First-principles data

[GFN1-xTB (tight binding)] 3C-SiC in No. 216 (remark: doubtful: it includes the strain energy of another functional's geometry): relative energy E_rel (reference: R3m structure) = -15.82 meV/atom